Within PET-OMat-S (machine-learned potential), HfRuTi2O8 (hafnium ruthenium titanium oxide) in P2 (remark: without LO-TO splitting) is found to have a highest zone-center phonon frequency of 773 cm-1. InGaN2 (indium gallium nitride) in P3m1 (ε_biax = +0.5% in the (10-10) plane) was studied in PET-MAD-S 1.6 (machine-learned potential), where its energy relative to the unstrained cell equals 0.689 meV/atom and its mean in-plane stress, positive in tension equals 1.554 GPa. Experimentally, LaS (Fm-3m) has a bulk modulus of 83 GPa (fcc). Within DFT-PBEsol, rock-salt LaS in Fm-3m is found to have a bulk modulus of 90 GPa. Within DFT-PBE, GdYO2 (gadolinium yttrium oxide) in R3m is found to have a mean Fermi velocity of 1.627 10⁵ m/s and a largest spin moment on one atom of 6.896 μB. Within DFT-PBEsol, TaSiCSn in Pmm2 (P = 2.5 GPa) is found to have a volume of 16.2 Å³/atom. Within DFT-r2SCAN, Ti3Mo3C2O4 in P-3m1 (remark: doubtful: the average over energy may be far from the value at the Fermi level itself, and can even change the other way) is found to have a density of states within about 0.4 eV of the Fermi level of 0.436 states/eV per atom. Pb3CGe2 in P3m1 was studied in DFT (LDA), where its lowest optical phonon at the zone centre (negative if imaginary) equals 31.08 cm⁻¹. intermetallic AuAg3 in Pmmn was studied in revPBE+D3(BJ), where its density of states within about 0.2 eV of the Fermi level equals 0.237 states/eV per atom. A freestanding sheet of SnGeS2 (uniaxially strained in-plane by -1.5%, normal to a shortest lattice vector) was studied in DFT (LDA), where its electron affinity equals 4.08 eV. Within DFT-PBE, Hf2ZrTi2N5 (hafnium zirconium titanium nitride) in R-3m ([0001] axis strained uniaxially by -0.75%) is found to have a density of states within about 0.2 eV of the Fermi level of 0.392 states/eV per atom, an energy relative to the unstrained cell of 0.689 meV/atom and a uniaxial stress, positive in tension of -2.531 GPa. Within DFT-PBEsol, LuYAl2O6 (lutetium yttrium aluminum oxide) in R32 is found to have a density of 6.897 g/cm³, a mean distance to the nearest neighbour of 1.950 Å, a lattice constant a of 5.244 Å, a lattice constant c of 12.55 Å and a mean distance from the Lu site to its 3 nearest neighbours of 2.188 Å. Within MS2, intermetallic NiIr in Fd-3m (remark: doubtful: it includes the strain energy of another functional's geometry) is found to have an energy relative to the P4/mmm order of -35.10 meV/atom. BaHfSi3O9 in P-6c2 was studied in DFT-PBEsol, where its hole mass (harmonic mean over directions) equals 2.901 m_e. Within PBEsol+D3, In3Al3P2As4 in Cm (ε_biax = -0.8% in the (010) plane) is found to have a calculated smallest direct gap of 1.177 eV. Within SCAN, Fe2MnPtB4 (iron manganese platinum boride) in Pm is found to have a net magnetic moment of 0.68 μB/atom. Within rSCAN, HfZr2GeO8 in P2/m is found to have a mean electron effective mass of 0.66 m_e. Within PBE+D3(BJ), SbTaS4 in Cm (P = 3 GPa) is found to have a lattice constant a of 11.50 Å, a lattice constant b of 3.388 Å, a lattice constant c of 6.249 Å, a density of 5.994 g/cm³, a mean distance to the nearest neighbour of 2.471 Å and a shortest distance from Ta to its first shell of neighbours of 2.402 Å. Zn2SSe in R3m (+2.4% axial strain along [0001] at fixed cross-section) was studied in DFT-PBEsol (remark: doubtful), where its mean electronic relative permittivity equals 6.779 and its long-wavelength refractive index (mean over directions) equals 2.604. Within HSE06@PBE, a freestanding sheet of GaTe (gallium(II) telluride) is found to have an ionization energy of 5.66 eV. CaPbHf2O6 (calcium lead hafnium oxide) in P4/mmm was studied in TPSS (remark: doubtful), where its hole mass (harmonic mean over directions) equals 1.820 m_e. intermetallic NaAu2 in Fd-3m was studied in DFT (LDA), where its Poisson's ratio (Hill average) equals 0.335, its longitudinal speed of sound in a polycrystal equals 3.460 km/s, its transverse speed of sound in a polycrystal equals 1.724 km/s and its elastic Debye temperature equals 214.5 K. TiSn3Se8 (titanium tin selenide) in R-3m (lattice fixed to that of TiSn3S8) was studied in vdW-DF-cx, where its density of states within about 0.4 eV of the Fermi level equals 0.383 states/eV per atom. Within PET-OMAD-S (machine-learned potential), Cd2SSe in P3m1 (+1.5% uniaxial strain along [0001]) is found to have a lowest optical phonon at the zone centre (negative if imaginary) of 37.65 cm⁻¹. Within CHGNet 0.3.0 (machine-learned potential), PbZrO3 in Pnma is found to have an energy relative to the Pm-3m structure of -53.78 meV/atom.